harmonic transition-state theory on RPBE//rev-vdW-DF2 run on N2H4 decomposition (N2H4* → 2 NH2*) on Ir(111) predosed with 1.9 EtCp per nm², 1.61 nm² cell (remark: any barrier to entering the layer is left out) finished: log10(sr) at 300 °C, with sr the reactive sticking coefficient without blocking by the layer = -4.3
harmonic transition-state theory on rev-vdW-DF2 run on the reaction CH3CH2OH* → CH3CH2O* + H* on Mo(110) precovered with 2.7 CH2CHCH2 per nm², 1.12 nm² cell (remark: this method missed its lab check on clean surfaces' barriers; any barrier to entering the layer is left out) finished: log10(sr) at 300 °C, with sr the reactive sticking coefficient without blocking by the layer = 0.0
harmonic transition-state theory on RPBE//rev-vdW-DF2 run on the reaction Rh(Me-amd)(CO)2* → Rh(CH3NC(CH3)NCH2)(CO)2* + H* on Rh(111) precovered with 10.2 Si per nm², 1.57 nm² cell, Me-amd: N,N'-dimethylacetamidinate (remark: may be too fast, as any rise to the separated fragments isn't counted) finished: log10 of the reaction probability per gas-surface collision at 300 °C = -4.0
harmonic transition-state theory on rev-vdW-DF2 run on the reaction Ru(dmpd)2* → Ru(CH3C(CH)CHC(CH2)CH3)(dmpd)* + H* on Ru(10-15) precovered with 1.2 dmpd per nm², 1.69 nm² cell, dmpd: 2,4-dimethylpentadienyl (remark: this method missed its lab check on clean surfaces' barriers; may be too fast, as any rise to the separated fragments isn't counted) finished: log10(sr) at 300 °C, with sr the reactive sticking coefficient without blocking by the layer = 0.0